Computed values

With DFT-PBEsol, we obtain for filled skutterudite LaFe₄P₁₂ (biaxially strained by +0.75% in the (001) plane) (remark: doubtful) an average DOS within approximately ±0.4 eV of the Fermi level of 0.295 states/eV per atom. Calculations on Ga1 N4 Sr2 Ta1 (P4mm) with MACE-MPA-0+D3(BJ) (machine-learned potential) yield a volume per atom of 15 Å^3/atom.